Computed values

Task: estimate the r2SCAN+U result for CuMgO2 [I41/amd].
Answer: formation energy relative to the convex hull 49 meV/atom and density 5.23 g/cm³

Task: estimate the r2SCAN+rVV10 result for NaSc2I6 [P-31c].
Answer: Sc 3d PDOS per atom integrated over occupied states 1.8, I 5p PDOS per atom integrated over occupied states 5.4 and band center ε_5p − E_VBM of occupied I states -3.46 eV

Q: What does r2SCAN give for Ti5Zn2Sn [I4/mmm] (remark: metallic, and in good metals electrons carry most of the heat)?
A: The ratio of bulk modulus to shear modulus is 1.93, the longitudinal sound velocity vL is 5.67 km s⁻¹, the shear sound velocity is 3.14 km s⁻¹, the average sound speed v_avg is 3.50 km s⁻¹, the Debye temperature (ΘD) is 407 K and the minimum phonon thermal conductivity is 1.0 W m⁻¹ K⁻¹.

Task: estimate the HSE06 result for TlCu(SO4)2 [P-3].
Answer: calculated lowest direct bandgap 1.35 eV and calculated band gap with SOC 1.26 eV

Task: estimate the r2SCAN result for CaLaPd4Al2 [P-6m2].
Answer: DOS(EF) 0.50 per eV per atom

Q: What does r2SCAN give for ScRuIr2B [P4/mmm]?
A: The imaginary part of the interband dielectric function at 3 eV is 28 and the imaginary part of the interband dielectric function at 5 eV is 11.

Q: What does r2SCAN give for half-Heusler MnPdSb [F-43m]?
A: The magnetic moment on the manganese atom is 4.18 μB, the magnetic moment on the palladium atom is 0.07 μB and the magnetic moment on the antimony atom is -0.09 μB.
When MnPdSb (F-43m) is measured, the ordered moment is 3.95 μB (half-Heusler, for Mn, spin moment only, XMCD sum rules).

Q: What does r2SCAN give for Mn2VSe4 [C2/m]?
A: The Mn 3d PDOS per atom integrated over occupied states is 5.3, the occupied Mn 3d band centre relative to EF is -3.62 eV, the V 3d PDOS per atom integrated over occupied states is 3.7, the occupied V 3d band centre relative to EF is -1.83 eV, the Se 4p PDOS per atom integrated over occupied states is 4.8 and the occupied Se 4p band centre relative to EF is -3.42 eV.